Simulation summary

Formula & System & Functional & Remark & Absolute IR intensity A per cell (E-field perpendicular to the surface) [km/mol] \\
\hline
α-cristobalite SiO2(101) with 4.9 single silanols per nm² & band of the antisymmetric N-C stretch of CH3 bonded to N (mixed with the rock of CH3 bonded to N; the higher in wavenumber of 2 such; 2 modes per cell) at the reacting site after the step O-Mo(NMe2)3* → O-MoH(NMe2)2* + MeN=CH2 (earlier: Mo(NMe2)4 binds at O-H and loses NMe2 as HNMe2), 1.6 nm² cell & rev-vdW-DF2 & not checked against measurements; the product may have lower forms & 16 \\